* Cu3GaAl10O18 in P1: DFT (r2SCAN) volume per atom 9.7 Å^3/atom
* SnAl3In2Sr5 in P-6m2: DFT (r2SCAN) volume per atom 30.0 Å^3/atom
* BeZnTe2 in I-42d: hybrid DFT (HSE06) volume per atom 25.4 Å^3/atom
* SrCaSeS in R3m: r2SCAN+rVV10 volume per atom 26.5 Å^3/atom